{"formula": "InLiTe2", "sg": "Pna21", "case": "light: 520, lifetime: 1, gap: HSE06, bands: semilocal", "xc": "HSE06, with r2SCAN's spin-orbit correction", "calculated band gap in the cell [eV]": 2.08, "experiment": "InLiTe2 (tetragonal, I-42d): band gap = 1.5 eV (direct)"}
{"formula": "SiBAsO6", "sg": "P1", "xc": "the RPA on formation and cohesion (on r2SCAN's orbitals)", "formation energy by the RPA [eV per atom]": -2.25, "cohesive energy by the RPA [eV per atom]": 5.31}